Simulation summary

We ran r2SCAN meta-GGA on O vacancy with 2 added F atoms near the amorphous Al2O3/amorphous InGaZnO4 interface (1.5 Å into the a-InGaZnO4 from interface 1) (remark: one site in one model; a nearby site is lower; a lower state of another sort isn't counted; a lower structure may be missing; not checked against measurements) and found that its binding energy (positive if bound) relative to 2 separate atoms of interstitial F 6.3 Å into the amorphous InGaZnO4 (Fermi level at the VBM of amorphous InGaZnO4) is 2.23 eV.